Calculated properties

[PBEsol ΔSCF on r²SCAN geometries] rutile (TiO2), hydrogen interstitial next to aluminum replacing titanium, charge 0, atom: O with 2 Ti at 1.89 to 1.96 Å and 1 Al at 1.91 Å, 1.9 Å from the defect (remark: such values missed their lab check): O 1s core-level binding energy shift from the defect-free crystal = 0.01 eV
[HSE06 ΔSCF on r²SCAN geometries] monoclinic HfO2 (P21/c), hafnium vacancy next to niobium replacing hafnium, charge -3, atom: O with 2 Hf at 1.93 to 2.00 Å, 2.1 Å from the defect (remark: such values missed their lab check): O 1s BE shift referenced to the same crystallographic site in the pristine host = -1.67 eV, O 1s XPS chemical shift vs. the mean of all oxygen sites in the defect-free crystal = -1.93 eV
[r²SCAN ΔSCF on HSE06 geometries] non-crystalline HfO2 layer over a non-crystalline Al2O3 underlayer, O atom (bonded to 4 Hf at 2.11 to 2.83 Å; 4.6 Å from the defect's centre; 5.9 Å into the amorphous HfO2 from the interface) at an O vacancy (charge +2; 5.1 Å into the amorphous HfO2 from the interface) in a stack (remark: atoms' shifts narrowly missed their lab check; one small model of the interface; includes a wider rearrangement of the stack): O 1s CLS vs. the same atom with the defect absent = 0.35 eV
[HSE06 ΔSCF] SiO2 on relaxed Si0.25Ge0.75(001), O atom (bonded to 2 Si at 1.61 to 1.63 Å with an angle of 138°; 3.3 Å from the defect's centre; 1.4 Å into the amorphous SiO2 from the interface) at a Ge dangling bond (backed by two Si and one Ge) (charge 0; spin moment 1 μB; 0.9 Å into the Si0.25Ge0.75 from the interface) in a stack (remark: atoms' shifts narrowly missed their lab check; one small model of the interface; the alloy is an ordered stand-in; the mean of any spin-split line): O 1s XPS peak shift toward higher binding energy from the average position inside the amorphous SiO2 before the defect is introduced = -0.68 eV
[LAK ΔSCF on r²SCAN geometries] amorphous In-Zn mixed oxide with a molar In-to-Zn ratio of 1:5, O atom (neighbours Zn at 1.96 Å (which has 5 O), Zn at 2.00 Å (4 O), In at 2.10 Å (5 O), In at 2.35 Å (6 O)), no defects, quench #6 (remark: not checked against measurements; a learned potential made the glass): O 1s core-level binding energy shift relative to the O average in the defect-free film = -0.25 eV
[LAK ΔSCF on r²SCAN geometries] a-InGaZnO (In:Ga:Zn = 3:2:1), O atom (neighbours In at 2.09 Å (which has 6 O), In at 2.20 Å (6 O), In at 2.23 Å (6 O), In at 2.53 Å (5 O); 2.5 Å from the defect) at an O vacancy holding two H (charge 0; as two H on metals; the missing O was bonded to 2 In and 1 Ga; nearest metals Ga at 2.0 Å, In at 2.0 Å, In at 2.2 Å, Ga at 3.2 Å and Ga at 3.4 Å) (remark: not checked against measurements; a learned potential made the glass): O 1s core-level binding energy shift relative to the O average in the defect-free film = -0.74 eV
[HSE06 ΔSCF] non-crystalline Al2O3 layer over a non-crystalline InGaZn4O7 underlayer, added O atom (bonded to 3 In at 2.06 to 2.17 Å; 2.5 Å into the amorphous InGaZn4O7 from the interface) at interstitial O (charge 0; 2.5 Å into the amorphous InGaZn4O7 from the interface) in a stack (remark: atoms' shifts narrowly missed their lab check; one small model of the interface; includes a wider rearrangement of the stack; atoms move off their sites): O 1s XPS peak shift toward higher binding energy from the average position inside the amorphous InGaZn4O7 before the defect is introduced = -0.58 eV
[HSE06 ΔSCF on r²SCAN+rVV10 geometries] am-Al2O3 with a surface OH concentration of 7.2 per nm², O atom (bonded to C and Ti, and to Al of the surface; O-C 1.44 Å, O-Ti 1.99 Å, O-surface Al 1.89 Å) of intact adsorbed Ti(OiPr)4, coverage = 0.45/nm2 (remark: not checked against measurements; one small patch, and a learned potential made the glass; the surface is metastable, as it has a lower form; a bond of the surface opens): ΔE_B(O 1s) relative to O bonded to C and Ti in the free TTIP molecule = 0.50 eV
[r²SCAN ΔSCF on r²SCAN+rVV10 geometries] clean (110) face of SnO2 in the rutile structure, O atom (in CHO2; bonded to C, and to Sn of the surface; one of 2 alike) of reacted HCOOH (split into CHO2 (on Sn) and H (on O)), coverage = 0.78/nm2 (remark: not checked against measurements; other products may be lower): O 1s core-level shift (CLS) from the line of O bound to C in gas-phase HCOOH = 0.02 eV, O 1s BE shift, initial-state part (reference: O bonded to C in gas-phase HCOOH) = 2.15 eV, final-state component ΔE_final of the O 1s shift from O bonded to C in HCOOH gas = -2.13 eV
[r²SCAN ΔSCF on HSE06 geometries] amorphous HfO2 on amorphous SiO2, O atom (bonded to 1 Si at 1.66 Å and 2 Hf at 2.01 to 2.36 Å; 5.2 Å from the defect's centre; 1.1 Å into the amorphous HfO2 from the interface) at an O vacancy with added H (charge +3; 0.9 Å into the amorphous HfO2 from the interface) in a stack (remark: atoms' shifts narrowly missed their lab check; one small model of the interface; includes a wider rearrangement of the stack; atoms move off their sites; the passivant doesn't stay bonded at the defect): O 1s XPS peak shift toward higher binding energy from the average position inside the amorphous HfO2 before the defect is introduced = 2.14 eV
[r²SCAN ΔSCF on r²SCAN+rVV10 geometries] α-cristobalite SiO2(101) slab with single (Q3) silanols at a coverage of 4.9 nm⁻², O atom (in C2H6AlO; bonded to C and Al; accepting an H bond from O) of the adsorbed product of the step O-AlMe2* + N2O → O-AlMe(OMe)* + N2 (earlier: AlMe3 monomer binds at O-H and loses Me as CH4), coverage = 0.61/nm2 (remark: not checked against measurements; the product may have lower forms): O 1s core-level shift (CLS) from the line of O bound to N in gas-phase N2O = -4.61 eV, O 1s BE shift, initial-state part (reference: O bonded to N in gas-phase N2O) = -3.02 eV, final-state component ΔE_final of the O 1s shift from O bonded to N in N2O gas = -1.59 eV
[r²SCAN ΔSCF] a-InGaZnO (In:Ga:Zn = 1:3:2), O atom (of a hydroxyl; neighbours In at 2.09 Å (which has 5 O), In at 2.16 Å (6 O); H at 0.986 Å; 0.99 Å from the defect) at interstitial H (charge +1; as a hydroxyl; nearest metals Ga at 2.4 Å, In at 2.5 Å, In at 2.5 Å, Zn at 2.7 Å and Ga at 2.9 Å) (remark: a learned potential made the glass; without the cell's charged background, about 0.2 eV higher per unit of positive charge): O 1s core-level binding energy shift relative to the O average in the defect-free film = 1.15 eV
[HSE06 ΔSCF] Al2O3 on 4H-SiC(0001), O atom (bonded to 3 Al at 1.77 to 1.81 Å; 4.1 Å from the defect's centre; 4.4 Å into the amorphous Al2O3 from the interface at the C face (000-1) of 4H-SiC) at an O vacancy (charge +2; 2.1 Å into the amorphous Al2O3 from the interface at the C face (000-1) of 4H-SiC) in a stack (remark: atoms' shifts narrowly missed their lab check; one small model of the interface; includes a wider rearrangement of the stack): O 1s XPS peak shift toward higher binding energy from the average position inside the amorphous Al2O3 before the defect is introduced = 1.07 eV
[r²SCAN ΔSCF] a-InGaZnO (In:Ga:Zn = 1:1:4), O atom (of a hydroxyl; neighbours Zn at 1.97 Å (which has 5 O), Zn at 2.07 Å (5 O), Zn at 2.09 Å (5 O); H at 0.970 Å; 0.97 Å from the defect) at interstitial H (charge +1; as a hydroxyl; nearest metals Zn at 2.4 Å, Zn at 2.4 Å, Zn at 2.5 Å, Zn at 2.7 Å and In at 2.7 Å) (remark: a learned potential made the glass; without the cell's charged background, about 0.2 eV higher per unit of positive charge): O 1s core-level binding energy shift relative to the O average in the defect-free film = 1.05 eV
[LAK ΔSCF on r²SCAN geometries] amorphous In-Ga mixed oxide with a molar In-to-Ga ratio of 2:1, O atom (neighbours In at 2.09 Å (which has 6 O), In at 2.19 Å (6 O), In at 2.20 Å (6 O), In at 2.30 Å (5 O); 2.88 Å from the defect) at an O vacancy (charge +2; the missing O was bonded to 4 In; nearest metals In at 1.8 Å, In at 2.3 Å, In at 2.5 Å, In at 2.8 Å and Ga at 3.5 Å) (remark: not checked against measurements; a learned potential made the glass; includes a lasting rearrangement of the glass; without the cell's charged background, about 0.2 eV higher per unit of positive charge): O 1s core-level binding energy shift relative to the O average in the defect-free film = 0.26 eV
[r²SCAN ΔSCF] low-density non-crystalline InGaZnO4 (mass density 5.24 g/cm³), O atom (neighbours Zn at 1.96 Å (which has 4 O), In at 2.09 Å (4 O), In at 2.15 Å (5 O), Zn at 2.26 Å (4 O); 3.34 Å from the defect) at an O vacancy holding two H (charge 0; as two H on metals; the missing O was bonded to 1 In, 1 Ga and 1 Zn; nearest metals Ga at 1.7 Å, Zn at 2.0 Å, In at 2.6 Å, Zn at 3.0 Å and In at 3.6 Å) (remark: not checked against measurements; a learned potential made the glass; includes a lasting rearrangement of the glass): O 1s core-level binding energy shift relative to the O average in the defect-free film = 0.32 eV
[LAK ΔSCF on r²SCAN geometries] amorphous In-Ga mixed oxide with a molar In-to-Ga ratio of 1:5, O atom (neighbours Ga at 1.84 Å (which has 4 O), Ga at 1.86 Å (4 O), In at 2.15 Å (5 O)), no defects, quench #6 (remark: not checked against measurements; a learned potential made the glass): O 1s core-level binding energy shift relative to the O average in the defect-free film = 0.26 eV
[r²SCAN ΔSCF on HSE06+D3(BJ) geometries] non-crystalline HfO2 on top of a single MoS2 monolayer, O atom (bonded to 1 O at 1.46 Å and 2 Hf at 2.25 to 2.26 Å; 0.0 Å from the defect's centre; 1.5 Å into the amorphous HfO2 from the interface) at an O dangling bond (backed by three Hf) (charge +1; 1.5 Å into the amorphous HfO2 from the interface) in a stack (remark: atoms' shifts narrowly missed their lab check; one small model of the interface; the defect has rebonded away from its first site): O 1s CLS vs. the same atom with the defect absent = 1.27 eV
[PBEsol ΔSCF on HSE06 geometries] (001) silicon with a nitrided SiO2 dielectric, O atom (bonded to 2 Si at 1.61 to 1.63 Å with an angle of 142°; 2.1 Å from the defect's centre; 5.5 Å into the amorphous SiO2 from the other interface) at a Si dangling bond (backed by three O) with added Cl (charge 0; 5.7 Å into the amorphous SiO2 from the interface) in a stack (remark: atoms' shifts narrowly missed their lab check; one small model of the interface): O 1s XPS peak shift toward higher binding energy from the average position inside the amorphous SiO2 before the defect is introduced = 0.35 eV, initial-state part of ΔE_B(O 1s) w.r.t. the mean E_B of interior sites in amorphous SiO2 with the defect absent = 0.38 eV, final-state contribution to the O 1s core-level shift relative to the mean line inside defect-free amorphous SiO2 = -0.03 eV
[HSE06 ΔSCF on r²SCAN geometries] amorphous Ga-Zn mixed oxide with a molar Ga-to-Zn ratio of 1:5, O atom (neighbours Ga at 1.79 Å (which has 4 O), Zn at 1.91 Å (4 O), Zn at 1.93 Å (4 O); 2.53 Å from the defect) at interstitial H (charge -1; as H on metal; nearest metals Zn at 1.6 Å, Zn at 1.7 Å, Zn at 2.5 Å, Zn at 3.0 Å and Ga at 3.0 Å) (remark: not checked against measurements; a learned potential made the glass; usually not the lowest form at this charge; includes a lasting rearrangement of the glass; without the cell's charged background, about 0.2 eV higher per unit of positive charge): O 1s core-level binding energy shift relative to the O average in the defect-free film = -0.61 eV
[HSE06 ΔSCF] HfO2/SiO2 on a (001)-oriented silicon substrate, O atom (bonded to 3 Hf at 2.09 to 2.17 Å; 4.8 Å from the defect's centre; 3.3 Å into the amorphous HfO2 from the SiO2/HfO2 interface nearest the channel's upper face) at an O vacancy (charge 0; 2.7 Å into the amorphous HfO2 from the SiO2/HfO2 interface nearest the channel's upper face) in a stack (remark: atoms' shifts narrowly missed their lab check; one small model of the interface): O 1s CLS vs. the same atom with the defect absent = -0.03 eV
[PBEsol ΔSCF on HSE06 geometries] nitrided SiO2/4H-SiC (polar faces), O atom (bonded to 2 Si at 1.59 to 1.61 Å with an angle of 138°; 4.2 Å from the defect's centre; 3.0 Å into the amorphous SiO2 from the interface at the Si face (0001) of 4H-SiC) at interstitial H (charge +1; 1.4 Å into the amorphous SiO2 from the interface at the Si face (0001) of 4H-SiC) in a stack (remark: atoms' shifts narrowly missed their lab check; one small model of the interface): O 1s XPS peak shift toward higher binding energy from the average position inside the amorphous SiO2 before the defect is introduced = 0.09 eV, initial-state part of ΔE_B(O 1s) w.r.t. the mean E_B of interior sites in amorphous SiO2 with the defect absent = 0.29 eV, final-state contribution to the O 1s core-level shift relative to the mean line inside defect-free amorphous SiO2 = -0.20 eV
[r²SCAN ΔSCF] amorphous Ga-Zn mixed oxide with a molar Ga-to-Zn ratio of 1:1, O atom (neighbours Ga at 1.92 Å (which has 4 O), Ga at 1.92 Å (4 O), Zn at 2.04 Å (5 O), Zn at 2.08 Å (4 O)), no defects, quench #3 (remark: not checked against measurements; a learned potential made the glass): O 1s core-level binding energy shift relative to the O average in the defect-free film = 0.39 eV
[HSE06 ΔSCF on r²SCAN geometries] amorphous In-Ga-Zn oxide (In:Ga:Zn = 2:3:1), O atom (neighbours Ga at 1.88 Å (which has 4 O), Zn at 2.09 Å (4 O), In at 2.21 Å (5 O), Ga at 2.23 Å (5 O); 2.1 Å from the defect) at an O vacancy (charge +2; the missing O was bonded to 1 In and 2 Ga; nearest metals In at 2.0 Å, Ga at 2.3 Å, Ga at 2.5 Å, Ga at 3.5 Å and Ga at 3.7 Å) (remark: not checked against measurements; a learned potential made the glass; includes a lasting rearrangement of the glass; without the cell's charged background, about 0.2 eV higher per unit of positive charge): O 1s core-level binding energy shift relative to the O average in the defect-free film = 1.26 eV
[r²SCAN ΔSCF] amorphous In-Zn oxide (In:Zn = 1:3), O atom (of a hydroxyl; neighbours Zn at 2.04 Å (which has 5 O), Zn at 2.10 Å (4 O), Zn at 2.15 Å (4 O), In at 2.63 Å (4 O); H at 0.988 Å; 0.99 Å from the defect) at interstitial H (charge -1; as a hydroxyl; nearest metals Zn at 2.3 Å, Zn at 2.4 Å, Zn at 2.5 Å, Zn at 2.5 Å and Zn at 2.5 Å) (remark: a learned potential made the glass; it may ionize in a larger cell; metals trap two of the electrons, and in HSE06 such forms are almost never as stable as charge +1; without the cell's charged background, about 0.2 eV higher per unit of positive charge): O 1s core-level binding energy shift relative to the O average in the defect-free film = 1.41 eV
[PBEsol ΔSCF on HSE06 geometries] orthorhombic Hf0.5Zr0.5O2(100) on amorphous SiO2, O atom (bonded to 2 Si at 1.69 to 1.70 Å, 1 Hf at 2.52 Å and 1 Zr at 2.79 Å; 2.8 Å from the defect's centre; 0.4 Å into the amorphous SiO2 from the interface) at an O vacancy with added Cl (charge +1; 0.1 Å into the amorphous SiO2 from the interface) in a stack (remark: atoms' shifts narrowly missed their lab check; one small model of the interface; the alloy is an ordered stand-in): O 1s CLS vs. the same atom with the defect absent = -0.17 eV, contribution of initial-state effects to the oxygen 1s XPS shift compared with the same atom without the defect = -0.13 eV, screening part of the defect-induced O 1s core-level shift (same atom, with vs. without the defect) = -0.04 eV
[LAK ΔSCF on r²SCAN geometries] amorphous In-Ga-Zn oxide (In:Ga:Zn = 3:1:1), O atom (neighbours Ga at 1.84 Å (which has 4 O), Ga at 1.98 Å (5 O), In at 2.14 Å (6 O); 2.47 Å from the defect) at interstitial H (charge -1; as H on metal; nearest metals Ga at 1.8 Å, In at 1.9 Å, Zn at 3.0 Å, In at 3.4 Å and In at 3.4 Å) (remark: not checked against measurements; a learned potential made the glass; usually not the lowest form at this charge; without the cell's charged background, about 0.2 eV higher per unit of positive charge): O 1s core-level binding energy shift relative to the O average in the defect-free film = -0.09 eV
[LAK ΔSCF on r²SCAN geometries] a-InGaZnO (In:Ga:Zn = 1:1:2), O atom (of a hydroxyl; neighbours Zn at 1.99 Å (which has 4 O), In at 2.27 Å (6 O), In at 2.36 Å (6 O); H at 0.967 Å; 0.97 Å from the defect) at interstitial H (charge +1; as a hydroxyl; nearest metals Zn at 2.4 Å, In at 2.6 Å, In at 2.7 Å, Zn at 2.9 Å and Zn at 3.0 Å) (remark: a learned potential made the glass; without the cell's charged background, about 0.2 eV higher per unit of positive charge): O 1s core-level binding energy shift relative to the O average in the defect-free film = 1.93 eV
[r²SCAN ΔSCF on HSE06 geometries] HfO2 film on the Si(001) substrate, O atom (bonded to 2 Si at 1.64 to 1.74 Å with an angle of 148°; 1.7 Å from the defect's centre; 0.2 Å into the amorphous HfO2 from the interface) at a Si dangling bond (backed by two Si and one O) (charge -1; 0.1 Å into the Si from the interface) in a stack (remark: atoms' shifts narrowly missed their lab check; one small model of the interface): O 1s CLS vs. the same atom with the defect absent = -0.87 eV
[LAK ΔSCF on r²SCAN geometries] amorphous-phase Ga2O3, O atom (of a hydroxyl; neighbours Ga at 1.88 Å (which has 4 O), Ga at 1.94 Å (5 O); H at 0.976 Å; 0.98 Å from the defect) at interstitial H (charge +1; as a hydroxyl; nearest metals Ga at 2.5 Å, Ga at 2.5 Å, Ga at 2.8 Å, Ga at 2.9 Å and Ga at 3.2 Å) (remark: a learned potential made the glass; includes a lasting rearrangement of the glass; without the cell's charged background, about 0.2 eV higher per unit of positive charge): O 1s core-level binding energy shift relative to the O average in the defect-free film = 1.82 eV
[r²SCAN ΔSCF on HSE06 geometries] non-crystalline SiO2 layer over a non-crystalline InGaZnO4 underlayer, O atom (bonded to 2 Si at 1.62 Å with an angle of 123°; 4.8 Å from the defect's centre; 5.7 Å into the amorphous SiO2 from the interface) at an O vacancy (charge 0; 3.2 Å into the amorphous SiO2 from the interface) in a stack (remark: atoms' shifts narrowly missed their lab check; one small model of the interface): O 1s CLS vs. the same atom with the defect absent = -0.02 eV
[r²SCAN ΔSCF] monoclinic HfO2(001) between TiN(111) electrodes, O atom (bonded to 3 Hf at 2.01 to 2.12 Å; 2.4 Å from the defect's centre; 3.2 Å into the monoclinic HfO2(001) from the electrode's outer plane) at interstitial H (0.9 Å outside the electrode's outer plane) in a stack (remark: atoms' shifts narrowly missed their lab check; one small model of the interface; the shift's zero is unsure by a few tenths of an eV): O 1s core-level shift relative to the mean binding energy 3 to 5.5 Å from the metal in defect-free monoclinic HfO2(001) = -0.20 eV